With LDA, we obtain for wurtzite GaN with Zn on 8.33% of the cation sites and Ti on 8.33% of the cation sites ((0001) film at 0% biaxial strain, one quasi-random Ga40Zn4Ti4N48 cell, single domain) (remark: the same calculation in r2SCAN+rVV10 missed its lab check) a piezoelectric charge constant d$_{33}$,f of a clamped film, perpendicular to the film plane of 2.62 pm/V.

Calculations on wurtzite ZnO with Mg on 33.3% of the cation sites ((0001) film at +3% biaxial strain, one quasi-random Zn32Mg16O48 cell, single domain) with r²SCAN (remark: the same calculation in r2SCAN+rVV10 missed its lab check) yield a piezoelectric charge constant d$_{33}$,f of a clamped film, perpendicular to the film plane of 17.38 pm/V.

Calculations on vacancy-compensated Mg-doped Pca2₁ ZrO$_2$, Mg on 6.25% of cation sites and vacancies on 3.12% of O sites ((001) film, 0% biaxial strain, Zr$_{30}$Mg$_2$O$_{62}$ SQS cell, single domain, axis 1 = long axis, axis 3 ∥ P (fluorite reference)) with r2SCAN+rVV10 (remark: not checked against measurements; the polar phase is strongly distorted) yield a piezoelectric charge constant d$_{33}$,f of a clamped film, perpendicular to the film plane of -0.67 pm/V.

Calculations on polar orthorhombic (Pca21) Hf0.5Zr0.5O2 with Ce on 12.5% of the cation sites ((111) film at 0% biaxial strain, one quasi-random Hf14Zr14Ce4O64 cell, single domain, axis 1 the long one and 3 along the polarization as counted from fluorite) with PBEsol (remark: not checked against measurements) yield a piezoelectric charge constant d$_{33}$,f of a clamped film, perpendicular to the film plane of -2.26 pm/V.

Calculations on wz-Al$_{0.75}$Sc$_{0.25}$N with a cation-site Ga concentration of 8.33% ((0001) film, equibiaxial strain -1%, one SQS realization (Al$_{32}$Sc$_{12}$Ga$_4$N$_{48}$), single polarization domain) with r²SCAN (remark: the same calculation in r2SCAN+rVV10 missed its lab check) yield a piezoelectric charge constant d$_{33}$,f of a clamped film, perpendicular to the film plane of 6.24 pm/V.

Calculations on Li and Sc co-doped wurtzite ZnO (25% and 25% of cation sites, respectively) (0 GPa, Zn$_{24}$Li$_{12}$Sc$_{12}$O$_{48}$ quasirandom supercell, single configuration, one polar domain) with r²SCAN (remark: the same calculation in r2SCAN+rVV10 missed its lab check) yield a substrate-clamped piezoelectric response d33,f along c of 27.28 pm/V.

With r2SCAN+rVV10, we obtain for Ca and Si co-doped wurtzite AlN (8.33% and 8.33% of cation sites, respectively) ((0001) film, equibiaxial strain +3%, one SQS realization (Al$_{40}$Ca$_4$Si$_4$N$_{48}$), single polarization domain) (remark: this method missed its lab check) a piezoelectric charge constant d$_{33}$,f of a clamped film, perpendicular to the film plane of 8.08 pm/V.

With LDA, we obtain for vacancy-compensated Y-doped Pca2₁ HfO$_2$, Y on 6.25% of cation sites and vacancies on 1.56% of O sites ((001) film, 0% biaxial strain, Hf$_{30}$Y$_2$O$_{63}$ SQS cell, single domain, axis 1 = long axis, axis 3 ∥ P (fluorite reference)) (remark: not checked against measurements) a piezoelectric charge constant d$_{33}$,f of a clamped film, perpendicular to the film plane of -3.59 pm/V.

Calculations on vacancy-compensated Ba-doped Pca2₁ ZrO$_2$, Ba on 6.25% of cation sites and vacancies on 3.12% of O sites ((001) film, +2% biaxial strain, Zr$_{30}$Ba$_2$O$_{62}$ SQS cell, single domain, axis 1 = long axis, axis 3 ∥ P (fluorite reference)) with LDA (remark: not checked against measurements) yield a piezoelectric charge constant d$_{33}$,f of a clamped film, perpendicular to the film plane of -8.50 pm/V.

Calculations on wz-GaN with a cation-site Sc concentration of 41.7% ((0001) film, equibiaxial strain +2%, one SQS realization (Ga$_{28}$Sc$_{20}$N$_{48}$), single polarization domain) with PBEsol (remark: the same calculation in r2SCAN+rVV10 missed its lab check) yield a piezoelectric charge constant d$_{33}$,f of a clamped film, perpendicular to the film plane of 20.38 pm/V.

Calculations on O-doped wurtzite AlN with O on 6.25% of anion sites and charge-compensating vacancies on 2.08% of cation sites ((0001) film at +1% biaxial strain, Al47N45O3 cell, single domain) with r²SCAN (remark: the same calculation in r2SCAN+rVV10 missed its lab check) yield a piezoelectric charge constant d$_{33}$,f of a clamped film, perpendicular to the film plane of 4.81 pm/V.

With r2SCAN+rVV10, we obtain for Ca and Si co-doped wurtzite AlN (16.7% and 16.7% of cation sites, respectively) ((0001) film, equibiaxial strain +2%, one SQS realization (Al$_{32}$Ca$_8$Si$_8$N$_{48}$), single polarization domain) (remark: this method missed its lab check) a piezoelectric charge constant d$_{33}$,f of a clamped film, perpendicular to the film plane of 5.56 pm/V.

Calculations on vacancy-compensated Ga-doped Pca2₁ ZrO$_2$, Ga on 12.5% of cation sites and vacancies on 3.12% of O sites ((001) film, 0% biaxial strain, Zr$_{28}$Ga$_4$O$_{62}$ SQS cell, single domain, axis 1 = long axis, axis 3 ∥ P (fluorite reference)) with r2SCAN+rVV10 (remark: not checked against measurements; the polar phase is strongly distorted) yield a piezoelectric charge constant d$_{33}$,f of a clamped film, perpendicular to the film plane of -3.22 pm/V.

Calculations on vacancy-compensated Er-doped Pca2₁ Hf$_{0.5}$Zr$_{0.5}$O$_2$, Er on 6.25% of cation sites and vacancies on 1.56% of O sites ((001) film, +2% biaxial strain, Hf$_{15}$Zr$_{15}$Er$_2$O$_{63}$ SQS cell, single domain, axis 1 = long axis, axis 3 ∥ P (fluorite reference)) with LDA (remark: not checked against measurements) yield a piezoelectric charge constant d$_{33}$,f of a clamped film, perpendicular to the film plane of -5.83 pm/V.

With r²SCAN, we obtain for Hf$_{0.5}$Zr$_{0.5}$O$_2$ in the polar orthorhombic phase (space group Pca2_1, No. 29) with uncompensated V_O on 3.12% of O sites ((001) film, 0% biaxial strain, Hf$_{16}$Zr$_{16}$O$_{62}$ SQS cell, single domain, axis 1 = long axis, axis 3 ∥ P (fluorite reference)) (remark: not checked against measurements) a piezoelectric charge constant d$_{33}$,f of a clamped film, perpendicular to the film plane of -4.61 pm/V.

Calculations on polar orthorhombic HfO$_2$ (space group 29) with a cation-site Ce fraction of 12.5% ((001) film, +2% biaxial strain, Hf$_{28}$Ce$_4$O$_{64}$ SQS cell, single domain, axis 1 = long axis, axis 3 ∥ P (fluorite reference)) with r2SCAN+rVV10 (remark: not checked against measurements) yield a piezoelectric charge constant d$_{33}$,f of a clamped film, perpendicular to the film plane of -6.66 pm/V.